Simulation summary

When the reaction Ru(tmm)(CO)3 → RuC7H6O3(CH3)* (in which the surface's Si-C bond parts, with what it took from the surface in brackets; Ru(tmm)(CO)3 = tricarbonyl(trimethylenemethane)ruthenium) on a-SiO₂ substrate with 4.1 Si-CH₃ sites per square nanometre (slab cell with a surface area of 1.45 nm²) is calculated with r2SCAN+rVV10 (remark: this method missed its lab check on barriers; may include the release of crowding strain; one patch of a glass that a learned potential made; the saddle may be that of another motion; the slab may have a lower form), the activation barrier (from the adsorbed state) is 3.53 eV and the transition-state energy (relative to the separated reactants) is 2.99 eV. When the reaction Si-H* + MoO2Cl2 → Si-(MoO2Cl2·H)* on OH- and H-passivated Si(100)-(2×1) with one of each on every dimer and the OH groups lined up on a single side of the row (slab cell with a surface area of 1.18 nm²) is calculated with optB88-vdW//r2SCAN+rVV10 (remark: r2SCAN+rVV10 missed its lab check on barriers), the activation barrier (from the adsorbed state) is 1.03 eV and the transition-state energy (relative to the separated reactants) is 0.05 eV. We ran rev-vdW-DF2//r2SCAN+rVV10 on the reaction N-H* + SiH2I2 → N-SiH2I* + HI on amorphous Si₃N₄ with surface densities of 4.3 NH₂ and 4.3 NH per nm² (slab cell with a surface area of 1.16 nm²) (remark: r2SCAN+rVV10 missed its lab check on barriers; its edge-sharing tetrahedra may be unusually reactive; one patch of a glass that a learned potential made; the adsorbed molecule has a nearly broken bond; the slab has a lower form) and found that its activation barrier (from the adsorbed state) is 0.40 eV. We ran r2SCAN+rVV10 on the reaction Ge-H* + Ge2H6 → Ge-GeH3* + GeH4 on Si0.5Ge0.5(100)-(2×1), with one H on each dimer atom (1.22 nm² cell) (remark: this method missed its lab check on barriers; one random arrangement of the alloy) and found that its activation barrier (from the adsorbed state) is 2.28 eV and its transition-state energy (relative to the separated reactants) is 1.92 eV.